DFT results

## Lu-doped anatase TiO$_{2}$ with 2 Lu substituting for Ti and 1 oxygen vacancy per 12 formula units, lowest-energy configuration found, zero stress, space group P1
DD-PBE0 on r²SCAN+rVV10 geometries results
remark: not checked against measurements; 4f levels left out
calculated energy gap: 4.41 eV

## TS for the abstraction Ta(CH$_{3}$)$_{3}$Cl$_{2}$ + SiH$_{3}$ → Ta(CH$_{3}$)$_{3}$Cl + SiH$_{3}$Cl in the gas phase, doublet PES
ωB97X-D3(BJ) results
imaginary frequency ν‡ (absolute value): 99 cm⁻¹
internuclear distance R(Ta–Si) of the additional bond between the two reactant fragments: 3.13 angstrom
Ta-Si Mayer bond order (extra bond between the reactants): 0.17
Hirshfeld fragment charge (first reactant): -0.18 e
net spin population on the first reactant fragment: 0.92

## monoclinic HfO2 (P21/c), La on Hf's site next to interstitial H, net spin 1 μB at charge -1 and 0 μB at charge -2, in a metastable form at charge -1
DFT-HSE06 results
remark: one charge is never the lowest (negative U); the host also self-traps holes; such energies were too low in their lab check
vertical PL energy, valence band hole captured by the defect at q = -2: 0.94 eV
vertical valence-band-to-defect transition energy, initial charge -1: 4.58 eV

## the aqueous oxidation of the Si-Ge bond of SiH-Ge at a corner of a ten-atom cage cut from silicon and capped with H, as on a (111) face, with Si elsewhere (a cluster model of SiGe) by H2O2, 3 further explicit waters, etchant at 1 mol/L, multistep oxidation
ωB97M-V/SMD//B3LYP-D4 results
remark: this method missed its lab check
ΔG of the reactant complex vs. separated reactants (25 °C): 28.9 kJ/mol
ΔG of the adduct intermediate with respect to the separate reactants at 25 °C: 99.7 kJ/mol
G(TS2) − G(separated reactants) at 25 °C (TS2: Ge–O formation, Si–Ge and O–O cleavage, H transfer): 139.4 kJ/mol
free energy of the product complex with respect to the isolated reactants at 25 °C: -374.3 kJ/mol

## alpha-cristobalite SiO$_{2}$ (101) surface, single silanol coverage 4.9 /nm², reaction O-H* + SiMe2(NMe2)2 → O-SiMe2(NMe2)* + HNMe2 (first ligand exchange), surface cell area 1.63 nm²
ωB97M-V//r²SCAN+rVV10 with a CCSD(T) cluster correction results
remark: not checked against measurements
pre-reaction adsorption energy, negative when bound: -0.98 eV
reaction energy ΔE, separated reactants → separated products: -1.01 eV

## HF on bare beta-Mo$_{2}$N(001), intact molecule, surface coverage 0.69 nm^-2
r²SCAN+rVV10 results
remark: the surface is metastable, as it has a lower form
shortest adsorbate–surface F–Mo distance: 2.38 angstrom
largest Δr(F–H) upon adsorption: 0.054 angstrom

## diamond cubic silicon (Fd-3m), vacancy paired with a substitutional Sn atom ($\mathrm{v_{Si}}$–$\mathrm{Sn_{Si}}$), charge -2, atom: Sn with 6 Si at 2.81 Å, part of the defect
r²SCAN ΔSCF results
remark: such values missed their lab check, which had only other elements; one k-point can split like atoms by about 0.3 eV
Sn 3d core-level shift with respect to Sn_Si in the 0 charge state: -0.51 eV
initial-state component of the Sn 3d XPS chemical shift, referenced to tin substituting for silicon in the 0 charge state: -0.47 eV
final-state contribution to the Sn 3d core-level shift relative to Sn on the Si site in charge state 0: -0.04 eV

## Ni2Si (Pnma), averaged over orientations, single crystal with fully diffuse surfaces
PBEsol + a Boltzmann size-effect model results
remark: not checked against measurements; its bulk resistivity comes from a calculation that missed its lab check
295 K resistivity of a square nanowire, 5 nm × 5 nm cross-section: 40.7 μΩ·cm
295 K resistivity of a square nanowire, 10 nm × 10 nm cross-section: 28.9 μΩ·cm
295 K resistivity of a square nanowire, 20 nm × 20 nm cross-section: 22.9 μΩ·cm
295 K resistivity of a square nanowire, 50 nm × 50 nm cross-section: 19.5 μΩ·cm

## amorphous InGaZnO4 (cooled at 3 K/ps), Ga atom (with a share of the trapped electrons; neighbours O at 1.88, 1.94 and 1.97 Å; nearest metal Zn at 2.44 Å; 1.76 Å from the defect) at an O vacancy (charge 0; the missing O was bonded to 1 In, 1 Ga and 2 Zn; nearest metals Zn at 1.7 Å, Ga at 1.8 Å, Zn at 2.3 Å, In at 2.4 Å and Zn at 2.9 Å)
DFT-r2SCAN results
remark: a learned potential made the glass
s-electron gain inside the atomic sphere vs. the same atom with no defect: 0.12

## the reaction CH3C(O)CHC(CH2)O* → CH3CCHC(CH2)O* + O* on Mo(321)
optB88-vdW//rev-vdW-DF2 results
remark: the same calculation in rev-vdW-DF2 missed its lab check
activation energy (E$_{a}$) relative to the adsorbed reactant state: 0.68 eV

## fluorinated wurtzite ZnO(10-10), with 11.9 F per nm², surface O atom (bonded to 3 Zn, and to Hf of the adsorbate; 1.7 Å below the adsorbate-free surface's top heavy atom) beside reacted HfCl4 (split into Cl3Hf (on F, O and Zn) and Cl (on Zn)), coverage 0.75 × 10¹⁴ cm⁻²
PBEsol ΔSCF on r²SCAN+rVV10 geometries results
remark: its lab check passed, but had no case like this; the surface is metastable, as it has a lower form; other products may be lower
O 1s binding energy (referenced to the vacuum level of the adsorbate-free surface, calibrated to one measured line): 537.48 eV
O 1s BE shift from the substrate signal: 0.28 eV

## wurtzite AlN doped with 16.7% In on the cation sites, (0001) film, -2% biaxial strain, one Al$_{40}$In$_{8}$N$_{48}$ SQS, single-domain
DFT (LDA) results
remark: the same calculation in r2SCAN+rVV10 missed its lab check
out-of-plane d$_{33}$,f of a substrate-clamped film: 2.78 pm/V

## CCHCHCHCHC(a) → CHCHCHCHC(a) + C(a) on the iridium (111) surface
RPBE//rev-vdW-DF2 results
activation energy (E$_{a}$) relative to the adsorbed reactant state: 1.64 eV

## aqueous hydrolysis of the silicon–nitrogen bond by H2O in silicon nitride modeled as the Si(OH)$_{3}$-N(SiH$_{3}$)$_{2}$ cluster, neat H₂O, associative path, 3 added explicit H₂O
ωB97M-V/SMD//B3LYP-D4 results
remark: this method missed its lab check; the change with temperature is unreliable; ωB97M-V's Si-N barriers are far below those from measured etch rates
Δ‡G at 80 °C (greatest increase from the reactants or any preceding local minimum): 113.5 kJ/mol
log10 of the reaction rate per bond in 1/s from the Eyring equation for pure water at 80 °C: -3.9
Δ‡G at 160 °C (greatest increase from the reactants or any preceding local minimum): 130.2 kJ/mol
log10 of the reaction rate per bond in 1/s from the Eyring equation for pure water at 160 °C: -2.7

## bond scission in a free ZrCl(OH) molecule to form ZrCl and OH
B2GP-PLYP-D3(BJ)//ωB97X-D3(BJ) results
remark: not checked against measurements; a ground state's spin is unsure
D_0: 5.78 eV

## HBr on clean CoSi$_{2}$(111) with a Si-Co-Si trilayer termination, intact molecule, surface coverage 0.91 nm^-2
rev-vdW-DF2 results
remark: not checked against measurements; at best metastable, as a reacted form is lower in r2SCAN+rVV10
E$_{slab}$+ads − E$_{slab}$ − E$_{ads}$,free: -0.23 eV

## amorphous Si$_{3}$N$_{4}$ with surface densities of 4.3 NH$_{2}$ and 4.3 NH per nm², RuO4 adsorbed on a full inhibitor layer of acetylacetone (enol) (bound by Hacac + NH2* → C5H7O2* + NH3; 3.4 per nm²), less one molecule per cell,, 1.16 nm² slab cell, gas phase at 10 Pa
transition-state theory on r²SCAN+rVV10 results
remark: not checked against measurements; one patch of a glass that a learned potential made; the slab has a lower form; with estimated vibrations
log10 of the fractional coverage of physisorbed or chemisorbed intact molecules in equilibrium with the gas at 250 °C, not counting reactions: -6.2

## electron attachment to an isolated AlCl2(NH2) molecule with dissociation into neutral AlCl2 and the NH2⁻ anion
r²SCAN-D4//ωB97X-D3(BJ) results
remark: not checked against measurements
thermochemical onset at 0 K: 3.79 eV

## bare Co(0001) surface, ordered monolayer of the thiol C2H6S (R-SH → RS* + ½ H2, R = ethyl), molecules packed at 4.76 per nm², 1 to a cell
rev-vdW-DF2 results
average number of bonds to the surface: 3 per molecule
mean d(S_mol–Co_surf): 2.24 angstrom

## reaction CHNH(a) → CNH(a) + H(a) on PtSi(011), Si termination, b < a < c axis convention
optB88-vdW//rev-vdW-DF2 results
remark: not checked against measurements
reaction energy with each species adsorbed separately: 0.57 eV

## the gas-phase reaction Y(nPr)3 → Y(nPr)2 + nPr
a collision-limit estimate on r²SCAN-D4//PBE0-D3(BJ) results
remark: not checked against measurements
log10 of an upper bound on the high-pressure rate constant in s⁻¹ at 200 °C: -7.3
log10 of an upper bound on the high-pressure rate constant in s⁻¹ at 300 °C: -2.4
log10 of an upper bound on the high-pressure rate constant in s⁻¹ at 400 °C: 1.0

## the gas-phase reaction MoOCl4 + SiF(OH)(OSiH3)2 → Mo(OSiF(OSiH3)2)(OH)Cl4, second reactant: a molecular model of a silanol beside a fluoride; surface modeled: silica
ωB97M-V//ωB97X-D3(BJ) (ωB97X-V for some structures) results
remark: not checked against measurements
enthalpic barrier at 298 K from infinitely separated reactants along the singlet reaction path: 98.5 kJ/mol

## free-standing TiO$_{2}$ in the rutile structure (P42/mnm, (110) slab, thickness = 4 cation layers), 2×1 slab, coverage of 5 H$_{2}$O per 38 Å² on each face
one-shot HSE06 on r²SCAN+rVV10 orbitals and geometries results
remark: the same calculation in r2SCAN+rVV10 missed its lab check
surface formation energy (mean of both faces, relative to the crystal and free H2O at 0 K): -0.72 J/m²
adsorption energy per H$_{2}$O relative to the bare film (negative if favorable): -0.565 eV

## gas-phase dissociative electron attachment e⁻ + Htfac → CF3C(OH)CHC(O)CH2⁻ (rearranged) + H, parent molecule: trifluoroacetylacetone (enol)
PBE0-D3(BJ)//ωB97X-D3(BJ) results
remark: not checked against measurements
thermochemical onset at 0 K: 1.06 eV

## cyclo[CH2CH2CH2CH2CH2CH2] adsorbed on Cu(111)
RPBE//rev-vdW-DF2 results
remark: the same calculation in rev-vdW-DF2 missed its lab check
chemisorption or physisorption energy (negative if bound): 0.37 eV
ΔE$_{form}$ (ref. CH$_{4}$(g) and H$_{2}$(g)): 5.09 eV

## amorphous oxide with a metal composition of In:Ga:Zn = 1:3:2, O atom (neighbours Ga at 1.83 Å (which has 4 O), Ga at 1.89 Å (4 O), Zn at 2.01 Å (4 O)), pristine, quenched model 4, 1 eV broadening, energies calibrated against the measured ZnO peak
LAK with a full core hole on r²SCAN geometries results
remark: not checked against measurements; a learned potential made the glass
height of the only peak in the O K-edge absorption cross-section: 1.06 Mb

## wurtzite aluminum nitride, Na at an interstitial site ($\mathrm{Na_{i}}$)
DD-RSH-CAM results
minimum Na–N interatomic distance in charge state +1: 2.09 angstrom

## ZrN (Fm-3m), free-standing 1.72 nm thick (111) film, 13 atomic layers, both faces Zr-terminated, 300 K, current along [1-21]
DFT-r2SCAN results
remark: not checked against measurements; magnetic here, unlike the bulk, perhaps spuriously; functionals differ widely on its moments
G$_{ball}$/W: 13.6 G₀/nm
ballistic conductance per unit area: 0.613 ×10¹⁵ S/m²
bulk-normalized ballistic conductance per area: 0.541
σ/σ$_{bulk}$ (same constant τ): 0.272
majority-spin fraction of the ballistic conductance: 45 %

## isolated slab of 6 cation layers cleaved from bulk α-Al$_{2}$O$_{3}$ (corundum, R-3c) along the (11-20) plane, hkl in the 4.8 × 4.8 × 13.0 Å cell setting, 1 H$_{2}$O/36 Å² adsorbed on each face
r²SCAN on r²SCAN+rVV10 geometries results
remark: the same calculation in r2SCAN+rVV10 missed its lab check
surface formation energy (mean of both faces, relative to the crystal and free H2O at 0 K): 1.23 J/m²
adsorption energy per H$_{2}$O relative to the bare film (negative if favorable): -2.362 eV

## an isolated pair of neutral K and Se atoms, lowest electronic state found, relative to the separate atoms
scalar-relativistic ωB97M-V results
remark: not checked against measurements
two-body interaction energy at 0.2 Å separation: 11803.6 eV
two-body interaction energy at 0.25 Å separation: 7206.5 eV
two-body interaction energy at 0.3 Å separation: 4681.4 eV
two-body interaction energy at 0.35 Å separation: 3218.8 eV
two-body interaction energy at 0.4 Å separation: 2318.0 eV
two-body interaction energy at 0.45 Å separation: 1689.0 eV

## intermetallic AuAl (P2$_{1}$/m), off-center Cl on the Au site, 2e Au sublattice, 1st-neighbour Al at 2.59 Å, β = 92°
LAK + defect scattering theory results
remark: not checked against measurements
Tr(Δρ$_{0}$)/(3c) (c → 0): 22.2 μΩ cm per at.%

## fragmentation of an isolated IrCl3(OH) molecule into IrCl3⁻ and OH upon electron attachment
B2GP-PLYP-D3(BJ)//ωB97X-D3(BJ) results
remark: not checked against measurements; a ground state's spin is unsure
thermochemical onset at 0 K: -0.83 eV